First-principles data

At the r²SCAN level, a C_i center in molybdenum phosphide (MoP) (space group No. 187) (alternative low-energy site, C coordinated by 1 P and 3 Mo, 0.95 Å from the nearest ideal P position, with host P displaced off-lattice) shows a Bader charge of C of -1.60 e and a Bader volume of C of 10.1 Å³. According to r²SCAN on r²SCAN+rVV10 geometries, a C atom (bonded to O and 2 C) of intact adsorbed hexafluoroacetylacetone (enol) on pristine (101) facet of anatase TiO2 (coverage 0.86 × 10¹⁴ cm⁻²) (remark: at best metastable, as a reacted form is lower) has a Bader charge of C (ground state) of 0.51 e, a Bader charge of C (with the core hole, counting its charge) of -0.51 e and an adsorbate's gain of Bader electrons with the core hole (which overstates the charge transfer) of 0.25.